First-principles data

## CoCu (P-3m1)
MACE-MPA-0 (machine-learned potential) results
isotropic shear modulus μ (Hill approximation): 63.03 GPa
Hill-averaged Young's modulus: 167.0 GPa
elastic stiffness constant C11: 261.7 GPa
elastic stiffness constant C12: 136.2 GPa
elastic stiffness constant C13: 87.25 GPa
elastic stiffness constant C33: 284.8 GPa

## Mg4GaBi (R-3m), Ag substituting for Mg (10-fold site), 1 in 16
r²SCAN results
DOS within ~0.4 eV of E_F: 0.134 states/eV per atom

## CdHgSSe(11-20) surface (R3m), 8.6 Å thick film
HSE results
electron affinity χ: 4.4 eV

## CsRbSnBrCl5 (Imm2)
GGA-PBE results
E_f: -1.5 eV per atom

## ordered Sn0.5Si0.5O2 (C2221), neutral Sn monovacancy (V_Sn), 24-site supercell, all Δμ = 0 relative to the elemental phases
GGA-PBEsol results
remark: doubtful: it includes the strain energy of another functional's geometry
formation energy E_f: 11.3 eV

## cubic BaSnO3 (Pm-3m)
LDA results
theoretical largest energy gap near the Fermi level: 0.651 eV
theoretical HOMO-LUMO gap: 0.651 eV
lab value: band gap 2.99 eV (cubic perovskite, single crystal, 297 K, indirect, optical transmission)

## ordered AlP0.4As0.6 (Cm), neutral P monovacancy (V_P) (site 1 of 2), 30-site supercell, all Δμ = 0 relative to the elemental phases
SevenNet-l3i5 (machine-learned potential) results
formation energy E_f: 3.8 eV

## Mn2FeNi (P4/mmm)
LDA results
lowest Γ-point phonon frequency excluding acoustic modes (imaginary reported as negative): 215.2 cm⁻¹